Calculated properties

Q: What does r2SCAN+rVV10 shifted to the HSE06 gap give for Tl2Sm2NpS6 (space group C2/m)?
A: The static index of refraction (electronic only) is 2.42, the electronic contribution to the dielectric constant is 5.86, the refractive index n (λ = 589 nm) is 2.58, the long-wavelength birefringence is 0.072, the birefringence Δn at 589 nm is 0.111 and the optical absorption edge at 1 μm⁻¹ (direct transitions only) is 2.57 eV.

Task: estimate the r2SCAN shifted to the HSE06 gap result for Pb3V2O8 (space group P21/c).
Answer: static index of refraction (electronic only) 2.23, electronic contribution to the dielectric constant 4.98, refractive index n (λ = 589 nm) 2.31, long-wavelength birefringence 0.090, birefringence Δn at 589 nm 0.108 and Abbe number (νd) 20

Q: What does r2SCAN+U shifted to the HSE06 gap give for CaV2(PO4)2 (space group C2/c)?
A: The static index of refraction (electronic only) is 1.72, the electronic contribution to the dielectric constant is 2.94, the refractive index n (λ = 589 nm) is 1.74, the long-wavelength birefringence is 0.005, the birefringence Δn at 589 nm is 0.005 and the Abbe number (νd) is 50.

Task: estimate the r2SCAN shifted to the HSE06 gap result for trigonal Cr2LuKO8 (space group #164).
Answer: static index of refraction (electronic only) 1.94, electronic contribution to the dielectric constant 3.76, refractive index n (λ = 589 nm) 2.02, long-wavelength birefringence 0.029, birefringence Δn at 589 nm 0.022 and Abbe number (νd) 16